LAK on r2SCAN geometries predicts that a Zn atom (bonded to 4 O; 2.67 Å from the defect) at interstitial H (charge -1; as H on metal; nearest metals In at 1.9 Å, In at 1.9 Å, Zn at 2.7 Å, In at 3.2 Å and In at 3.3 Å) in amorphous In-Ga-Zn oxide (In:Ga:Zn = 3:2:1) (remark: such values missed their lab check; a learned potential made the glass; usually not the lowest form at this charge) has a ⁶⁷Zn quadrupolar coupling constant C_Q of 22.3 MHz.
scalar-relativistic MP2 gives an isolated neutral Y–Os atom pair (lowest electronic state found, relative to the separate atoms) (remark: not checked against measurements; lacks spin-orbit coupling, which matters here; far from CCSD(T), as second order isn't enough) a V(r = 1.5 Å) of 12.92 eV, a V(r = 1.6 Å) of 4.732 eV and a V(r = 1.8 Å) of -2.859 eV.
LAK on r2SCAN geometries gives an In atom (neighbours O at 2.04, 2.06, 2.07 and 2.09 Å; nearest metal In at 3.04 Å; 2.32 Å from the defect) at an O vacancy (charge +1; the missing O was bonded to 2 In and 1 Ga; nearest metals Ga at 1.8 Å, In at 2.3 Å, In at 2.6 Å, Zn at 2.7 Å and Ga at 3.1 Å) in low-density amorphous structure of InGaZnO₄ at 4.75 grams per cubic centimetre (remark: a learned potential made the glass; this form is never the stable one in HSE06) a site-projected s spin magnetisation (PAW sphere) of 0.006 electrons, an α minus β p-electron population in the atom's PAW sphere of 0.005 electrons and a d-orbital spin population in the atom's PAW sphere of 0.006 electrons.
HISS predicts that C substituting for O in beta-gallia in C2/m (on the O site with 4 Ga neighbours at a mean 2.01 Å, net spin 1 μB at charge -1 and 0 μB at charge -2, in a metastable form at charge -1) (remark: the host also self-traps holes; such values missed their lab check) has a vertical transition energy for radiative hole capture, initial charge state -2 of 2.82 eV and an optical ionization energy (vertical) for hole detrapping from charge -1 of 5.29 eV.
r2SCAN+rVV10 gives a freestanding (112̄0)-oriented film of wurtzite ZnO (P63mc, 10 cation layers thick) (with 1 × (O replaced by 2 F) on each face per 29 Å² cell) (remark: not checked against measurements) an expansion (+) or contraction (−) of the 1–2 cation layer spacing relative to bulk (numbering starts at the outermost layer, both faces averaged) of 3.9 %, an expansion (+) or contraction (−) of the 2–3 cation layer spacing relative to bulk (numbering starts at the outermost layer, both faces averaged) of -3.0 %, an expansion (+) or contraction (−) of the 3–4 cation layer spacing relative to bulk (numbering starts at the outermost layer, both faces averaged) of 1.8 %, an expansion (+) or contraction (−) of the 4–5 cation layer spacing relative to bulk (numbering starts at the outermost layer, both faces averaged) of -1.1 % and an expansion (+) or contraction (−) of the 5–6 cation layer spacing relative to bulk (numbering starts at the outermost layer, both faces averaged) of 0.9 %.
r2SCAN+rVV10 predicts that the reaction BuSH → SBu* + H* (by S-H scission, with the H going to the surface's N; BuSH = butanethiol) on TiN(100) (clean surface) (1.16 nm² cell) (remark: this method missed its lab check on barriers) has an activation barrier from the adsorbed state of 0.28 eV and a saddle-point energy relative to the isolated reactants of -0.78 eV.
RPBE ΔSCF on r2SCAN+rVV10 geometries predicts that a C atom (bonded to 3 H and N; one of 4 alike) of intact adsorbed SiMe2(NMe2)2 on clean (0001) surface of cobalt (coverage 1.19 per nm²) (remark: not checked against measurements; the hole is probably overscreened in this small cell) has a ΔBE(C 1s) vs. C bonded to 3 H and N in Me2Si(NMe2)2(g) after adding Φ of the adsorbate-free surface of -0.42 eV.
r2SCAN+rVV10 gives the reaction Ru(tmm)(CO)3 → Ru(tmm)(CO)2* + CO (Ru(tmm)(CO)3 = tricarbonyl(trimethylenemethane)ruthenium) at a full inhibitor layer of aniline (bound by aniline → C6H6N* + H*; 1.4 per nm²), less one molecule per cell, on dehydrated a-SiO₂ (1.4 free OH nm⁻², strained and exposed Si) (1.45 nm² cell) (remark: not checked against measurements; one patch of a glass that a learned potential made; the slab has a lower form) a ΔE_r for forming the adsorbed products from the non-interacting reactants of 0.46 eV and an E(separated products) − E(separated reactants) of 0.63 eV.
r2SCAN+rVV10 gives an unsupported 6-cation-layer ZrO₂ (001) slab cleaved from the antipolar Pbca phase (indexed on a 10.1 × 5.3 × 5.1 Å cell, with 5 H2O taken up on each face per 53 Å² cell) (remark: the same calculation in HSE06 missed its lab check; some molecules are loosely bound and turn easily; sensitive to the arrangement of H; the k-mesh can miss a band edge) an E_vac − E_VBM(bulk) on the side with the higher vacuum level of 6.60 eV and an IE from the bulk valence band edge (lower-E_vac face) of 5.56 eV.
r2SCAN + Boltzmann transport with a constant relaxation time gives hexagonal Al₃Ge₂NiY₃ in P6̄2m (r2SCAN structure) (remark: this method missed its lab check on Hall coefficients for a constant mean free path; a component's sign depends on the scattering that is assumed) an initial slope dρ_H/dB of the ordinary Hall resistivity for B ∥ a at 295 K (negative if electron-like) of 0.389 ×10⁻¹⁰ m³/C, a weak-field ordinary Hall constant at 295 K for a c-axis field (positive if hole-like) of -2.19 ×10⁻¹⁰ m³/C and an ordinary R_H at 295 K (low-field limit, directional average, negative if electron-like) of -0.472 ×10⁻¹⁰ m³/C.
DFT (PBEsol) gives vacancy-mediated Pt diffusion on the Al sublattice in aluminum (path: the lowest for long-range travel) an E_m of 1.04 eV.
DFT (LDA) predicts that a rutile-type TiO₂–SnO₂ superlattice with (100) interfaces (1 and 1 cation planes in turn, stress-free, space group Cmm2, the ideal rutile cell's axes, single domain at 0 K and fixed strain) (remark: the same calculation in r2SCAN+rVV10 missed its lab check; the cell is polar, so this may be a frozen ferroelectric's response; undoped rutile TiO2 comes out much too soft) has a static relative permittivity ε_r (lowest principal value) of 19.0, a principal static dielectric constant ε_2 (ε_1 ≤ ε_2 ≤ ε_3) of 25.2 and a largest principal zero-frequency dielectric constant of 86.0.
harmonic transition-state theory on r2SCAN+rVV10//rev-vdW-DF2 predicts that *CH₃N(CH₃)CHCH(CH₃)O → *CH₃CHCHN(CH₃)CH₃ + *O on the Ni/Si-terminated NiSi(111) facet (remark: the same calculation in rev-vdW-DF2 missed its lab check on barriers) has a log10(k_1/s⁻¹), forward step, T = 200 °C of 2.6, a log10(k_1/s⁻¹), forward step, T = 300 °C of 4.5, a log10(k_1/s⁻¹), forward step, T = 400 °C of 5.9 and a log10(k_rev/s⁻¹) at 300 °C, per site at unit coverages of -5.9.
harmonic transition-state theory on RPBE//rev-vdW-DF2 gives the reaction Nb(CH3)3Cl2* + H* → Nb(CH3)2Cl2* + CH4* on Si-terminated NbSi2(10-12) a common logarithm of the rate constant of the forward reaction in s⁻¹ per site, at 200 °C and unit coverages of 6.0, a common logarithm of the rate constant of the forward reaction in s⁻¹ per site, at 300 °C and unit coverages of 7.4 and a common logarithm of the rate constant of the forward reaction in s⁻¹ per site, at 400 °C and unit coverages of 8.3.
PBE0-D3(BJ)//ωB97X-D3(BJ) predicts that the gas-phase dissociative ionization e⁻ + AsH(vinyl) → AsH + C2H3⁺ + 2 e⁻ (remark: not checked against measurements) has a minimum energy thermochemically required for the reaction at 0 K of 11.73 eV.
DFT (PBEsol) predicts that Hf₀.₅Zr₀.₅O₂, polar orthorhombic phase (Pca21) (stress-free, one quasi-random Hf16Zr16O64 cell, uniform polarization reversal through the tetragonal structure) (remark: the same calculation in r2SCAN+rVV10 missed its lab check; real films switch at far lower fields) has an E_c (intrinsic, max. path slope, forward) of 14.3 MV/cm and a theoretical intrinsic coercivity from the steepest slope of the polarization-reversal path, backward of 14.3 MV/cm.
rev-vdW-DF2 predicts that the cyclic fragment cyclo[C(CH₂CH₃)(SiH₂)CHCHCHCH] on Ru/Si-terminated RuSi(110) with CsCl-type structure has a max. Si-H bond length (adsorbate) of 1.72 Å.
scalar-relativistic Hartree-Fock gives an isolated neutral Br–Kr atom pair (lowest electronic state found, relative to the separate atoms) (remark: not checked against measurements) a V(r = 0.3 Å) of 8104.8 eV, a V(r = 0.35 Å) of 5485.5 eV, a V(r = 0.4 Å) of 3817.1 eV, a V(r = 0.45 Å) of 2727.6 eV, a V(r = 0.5 Å) of 2021.1 eV and a V(r = 0.6 Å) of 1127.8 eV.
LAK on r2SCAN geometries predicts that an H atom (neighbours Ga at 1.71 Å (which has 3 O), Ga at 1.78 Å (4 O); nearest O at 2.44 and 2.48 Å) at an O vacancy holding one H (charge 0; as H on metal; the missing O was bonded to 3 Ga; nearest metals Ga at 1.6 Å, Ga at 1.8 Å, Ga at 2.0 Å, Ga at 3.5 Å and Ga at 3.5 Å) in amorphous Ga-Zn oxide (Ga:Zn = 5:1) (remark: a learned potential made the glass; the structure isn't a minimum in HSE06; this form is never the stable one in HSE06) has a site-projected s spin magnetisation (PAW sphere) of 0.064 electrons.
ωB97M-V//ωB97X-D3(BJ) gives the ZrCl₃⁻ + SiH₃ channel of dissociative attachment to Zr(SiH₃)Cl₃ in the gas phase (remark: not checked against measurements; a ground state's spin is unsure) a minimum energy thermochemically required for the reaction at 0 K of 0.92 eV.
optB88-vdW//rev-vdW-DF2 gives the reaction Ru(CH2CHCH2)2(cod)(g) + 14 NH3(g) → Ru(s) + 14 HCN(g) + 25 H2(g) (cod: 1,5-cyclooctadiene) (remark: this method missed its lab check, putting depositions too far uphill) a ΔE_el for the reaction of 28.86 eV, a reaction Gibbs energy at 200 °C with all gaseous species at partial pressures of 1 bar of 7.44 eV, a reaction Gibbs energy at 300 °C with all gaseous species at partial pressures of 1 bar of 4.17 eV and a reaction Gibbs energy at 400 °C with all gaseous species at partial pressures of 1 bar of 0.84 eV.
r2SCAN + transition-state theory with r2SCAN vibrations predicts that rhombohedral calcium disilicide in R3̄m (0.2 at.% excess Ca) (remark: this method missed its lab check on diffusion in compounds; a lower path may exist; may not be converged with the cell's size) has an activation energy for net-transport (non-tracer) diffusion of Ca along the c axis at 300 °C of 4.41 eV, a base-10 logarithm of the net-transport diffusion coefficient of calcium along [001], as distinct from its tracer value, in cm²/s at 100 °C of -61.7, a base-10 logarithm of the net-transport diffusion coefficient of calcium along [001], as distinct from its tracer value, in cm²/s at 300 °C of -40.5, a base-10 logarithm of the net-transport diffusion coefficient of calcium along [001], as distinct from its tracer value, in cm²/s at 400 °C of -34.9, a D_0,c(Ca), net-transport diffusivity, not tracer of 0.02 cm²/s and an activation volume ΔV* of the net-transport diffusion coefficient of Ca along c (not the tracer coefficient) of -0.03 atomic volumes.
hybrid DFT (HSE06) predicts that Rh on Al's site in zinc-blende AlAs in F-43m (remark: a charge may not be stable) has a q_min (lowest stable charge state) of -2 e.
r2SCAN+rVV10 gives Zn/Ti co-doped rocksalt AlN with 4.17% Zn and 4.17% Ti on the cation sites (stress-free, one quasi-random Al44Zn2Ti2N48 cell) a volume per cation of 16.71 Å³.